Calculated properties

LiNaO₄Sc₂ (R3̄m, no. 166) / DFT (r2SCAN) / density 3.51 g/cm³ / energy above competing phases 24 meV/atom / cohesive energy 5.92 eV/atom
half-Heusler MgPtSn, wavelength: 633, thickness: 10 / DFT-PBEsol / redness a* -2 / yellowness b* 52 / chroma C* 52 / share of sunlight that a flat surface absorbs 26 % / transmittance of daylight through a film 10 nm thick 64 % / width of the hyperbolic range of photon energy 0.00 eV